{"compound": "Li4 O4 Ti1", "space_group": "Cmcm, No. 63", "system": "vanadium-on-Ti substitution, sublattice concentration 1/4", "method": "DFT (PBE)", "substitution energy [eV]": 2.32}
{"compound": "Ga3AsSb2", "space_group": "Imm2", "system": "(100) surface, 8.6 Å film", "method": "DFT-LDA", "calculated band gap [eV]": 0.69}
{"compound": "As1 Ga1 In2 P2", "space_group": "Imm2, No. 44", "system": "(010) surface plane, slab thickness = 18.4 Å", "method": "vdW-DF-C09", "remark": "doubtful: it includes the strain energy of another functional's geometry", "surface energy [J/m2]": 0.86}
{"compound": "MgIn3", "space_group": "I4/mmm", "system": "(100) surface, 4.6 Å film", "method": "DFT (PBE)", "density of states within about 0.2 eV of the Fermi level [states/eV per atom]": 0.648}
{"compound": "Au1 Rb1", "space_group": "Pm-3m, No. 221", "system": "(110) surface plane, slab thickness = 14.8 Å", "method": "DFT (PBE)", "electron affinity [eV]": 2.84}
{"compound": "HgP4", "space_group": "P21/c", "system": "(010) surface, 13.0 Å film", "method": "DFT-LDA", "calculated smallest direct gap [eV]": 0.418}
{"compound": "chalcopyrite CuInSe2", "space_group": "I-42d, No. 122", "system": "(110) surface plane, slab thickness = 8.2 Å", "method": "PET-OMAD-S (machine-learned potential)", "surface energy [J/m2]": 0.38}
{"compound": "NbSiC2", "space_group": "P63mc", "method": "PET-MAD-S 1.6 (machine-learned potential)", "shear modulus (Hill average) [GPa]": 97.51, "Young's modulus (Hill average) [GPa]": 251.7, "elastic constant C11 [GPa]": 356.5, "elastic constant C12 [GPa]": 84.79, "elastic constant C13 [GPa]": 128.5, "elastic constant C33 [GPa]": 419.4}
{"compound": "NbW", "space_group": "Cmme", "system": "(010) surface, 6.8 Å film", "method": "DFT (PBE)", "density of states within about 0.2 eV of the Fermi level [states/eV per atom]": 0.983}
{"compound": "Mg1 Nb1 O6 Ta1", "space_group": "P-42_1m, No. 113", "method": "hybrid DFT (HSE06)", "calculated widest gap near the Fermi level [eV]": 3.875, "calculated gap between filled and empty levels [eV]": 3.875}
{"compound": "HfTe5", "space_group": "Cmcm", "system": "neutral Hf vacancy, 36-atom cell, Te-rich", "method": "r2SCAN+D3(BJ)-ATM", "remark": "doubtful: it includes the strain energy of another functional's geometry", "formation energy [eV]": 1.55}
{"compound": "ordered TiCl1.5Br1.5", "space_group": "Cm, No. 8", "system": "nanosheet, 2L", "method": "optB88-vdW", "remark": "doubtful", "work function [eV]": 5.16}
{"compound": "ordered AlSb0.25As0.75", "space_group": "P-43m, No. 215", "method": "rSCAN", "remark": "doubtful: it includes the strain energy of another functional's geometry", "formation energy [eV/atom]": -0.52}
{"compound": "theta-Al2O3", "system": "(100) surface plane, slab thickness = 11.5 Å", "method": "PBE+D3(BJ)", "ionization potential [eV]": 7.14}
{"compound": "3C-SiC", "space_group": "F-43m, No. 216", "system": "(110) surface plane, film thickness: 7.7 Å, termination: H", "method": "DFT (r2SCAN)", "ionization potential [eV]": 5.30}
{"compound": "Co2PtNi2", "space_group": "R3m", "system": "(11-20) surface, 6.4 Å film", "method": "DFT (PBE)", "remark": "doubtful: it includes the strain energy of another functional's geometry", "surface energy [J/m2]": 2.41}
{"compound": "α-Li3N", "system": "Ni-on-Li substitution (6-fold site), sublattice concentration 1/24", "method": "DFT (PBEsol)", "net spin moment of the cell [μB]": 1.083, "largest spin moment on one atom [μB]": 0.735}
{"compound": "purple gold (AuAl2)", "system": "(111) surface plane, slab thickness = 6.9 Å", "method": "PET-OMAD-S (machine-learned potential)", "surface energy [J/m2]": 1.07}
{"compound": "Ag1 Ti2", "space_group": "I4/mmm, No. 139", "system": "In-on-Ag substitution, sublattice concentration 1/9", "method": "DFT-LDA", "lattice constant a [Å]": 2.813, "lattice constant c [Å]": 12.23, "mean distance from the doped site to its 12 nearest neighbours [Å]": 2.886, "change in volume per atom [%]": 0.874}
{"compound": "CoSe", "space_group": "P63/mmc", "system": "(10-10) surface, 12.3 Å film", "method": "DFT-LDA", "calculated band gap [eV]": 0.00}
{"compound": "6H-ZnS", "system": "(10-10) surface plane, slab thickness = 4.4 Å", "method": "HSE06@PBE", "calculated band gap [eV]": 1.83, "experimental value": "bulk ZnS (6H, P63mc): band gap = 3.84 eV"}
{"compound": "scheelite HfGeO4", "system": "(001) surface plane, slab thickness = 8.0 Å", "method": "HSE06@PBE", "calculated band gap [eV]": 5.27}
{"compound": "CaPd2As2", "system": "(100) film, about 9 Å thick (on the ordered crystal's own axes), with Sb for the outermost As", "method": "DFT (PBEsol)", "density of states within about 0.2 eV of the Fermi level [states/eV per atom]": 0.509}
{"compound": "B3 Re7", "space_group": "P6_3mc, No. 186", "system": "neutral native Re interstitial, 40 atoms per supercell", "method": "DFT (PBEsol)", "density of states within about 0.4 eV of the Fermi level [states/eV per atom]": 0.507}
{"compound": "Cu3Au-type PtCu3", "method": "DFT (PBEsol)", "density of states within about 0.2 eV of the Fermi level [states/eV per atom]": 0.453}
{"compound": "B20 NiSi", "method": "optB86b-vdW", "density of states within about 0.2 eV of the Fermi level [states/eV per atom]": 0.339}
{"compound": "Al1 O3 Sc1", "space_group": "C2/m, No. 12", "method": "MACE-MPA-0 (machine-learned potential)", "formation energy [eV/atom]": -3.34}
{"compound": "Al1 In1 O3", "space_group": "C2/m, No. 12", "method": "MACE-MPA-0 (machine-learned potential)", "volume [Å³/atom]": 12.2}
{"compound": "Bi2 Li9 Sb1", "space_group": "Immm, No. 71", "system": "(001) surface plane, slab thickness = 14.0 Å", "method": "optB88-vdW", "calculated smallest direct gap [eV]": 0.966}
{"compound": "Ga6 S3 Se1 Te2", "system": "nanosheet", "method": "DFT (PBE)", "remark": "doubtful", "ionization potential [eV]": 5.83}
{"compound": "Ta2O5", "space_group": "Cmmm", "system": "(010) surface, 19.7 Å film", "method": "SCAN", "ionization potential [eV]": 5.91}
{"compound": "Al1 As1 Ga2 N2", "space_group": "P3m1, No. 156", "system": "neutral Al on the Ga site (4-fold site), 24 atoms per supercell", "method": "DFT (PBEsol)", "largest shift of a host atom [Å]": 0.043}